Simulation summary

Ba5LaSi6 [Pnma]
functional: r2SCAN meta-GGA
average QTAIM charge of Ba: 1.06 e
average QTAIM charge of La: 1.33 e
average QTAIM charge of Si: -1.10 e

Sc2CrTeO8 [Cmmm, orthorhombic]
functional: r2SCAN meta-GGA
average QTAIM charge of Sc: 2.14 e
average QTAIM charge of Cr: 2.10 e
average QTAIM charge of Te: 3.46 e
average QTAIM charge of O: -1.23 e

Rb3BrCl6 [Pbam]
functional: r²SCAN+rVV10
average QTAIM charge of Rb: 0.87 e
average QTAIM charge of Br: 0.64 e
average QTAIM charge of Cl: -0.54 e

Lu4C7 [P21/c, monoclinic]
functional: r2SCAN meta-GGA
average QTAIM charge of Lu: 1.91 e
average QTAIM charge of C: -1.09 e